Simulation summary

Crystal & Space group & System & Theory & Nearest-neighbour distance dNN of Ta (neighbour: N), charge -1 [Å] & Distance of the Ta atom from the lattice site, charge -1 [Å] & Nearest-neighbour distance dNN of Ta (neighbour: N), charge -2 [Å] & Distance of the Ta atom from the lattice site, charge -2 [Å] \\
\hline
ScAl7N8 & Cm & Ta on Al's site, an ordered alloy, on the 2a site with 4 N neighbours at a mean 1.91 Å & hybrid DFT (HSE06) & 1.95 & 0.22 & 1.93 & 0.38 \\